First-principles data

According to HSE06-D3(BJ)//r2SCAN+rVV10, the etch step (*Si)2(*SiH)Si(OH) + H2O(g) → (*Si)(*SiH)Si(OH)2 + *SiH (H2O breaking the Si-Si back bond) on Si(100)-(2×1) slab, one OH plus one H per dimer, every OH on the same row side (1.18 nm² cell) (remark: r2SCAN+rVV10 missed its lab check on barriers) has an Ea from the adsorbed state of 1.65 eV, an energy of the TS referenced to the separated reactants of 0.99 eV and a transition-state energy relative to the final state, ETS − EFS of 1.39 eV. At the r2SCAN-D4//ωB97X-D3(BJ) level, the gas-phase dissociative ionization e⁻ + GaH2Et → GaHEt + H⁺ + 2 e⁻ (remark: not checked against measurements) shows a thermochemical threshold Eth(0 K) of 16.90 eV. At the transition-state theory on r2SCAN+rVV10 level, diethyl sulfide adsorbed on amorphous HfO2 with 6.7 OH/nm² (1.19 nm² cell, gas at 10 Pa) (remark: not checked against measurements; one patch of a glass that a learned potential made) shows a log10 of the equilibrium fractional coverage by the intact molecule at 250 °C, ignoring reactions of -2.0. According to binary-encounter-Bethe (BEB) theory on Hartree-Fock orbitals with an ωB97M-V threshold, gaseous SiH2Ph (name: dihydrido(phenyl)silicon) (remark: not checked against measurements) has a total electron impact ionisation cross-section at 50 eV of 15.7 Å², a total electron impact ionisation cross-section at 70 eV of 16.4 Å², a total electron impact ionisation cross-section at 100 eV of 15.7 Å², a total electron impact ionisation cross-section at 200 eV of 12.2 Å², a total electron impact ionisation cross-section at 500 eV of 7.05 Å² and a total electron impact ionisation cross-section at 1000 eV of 4.25 Å².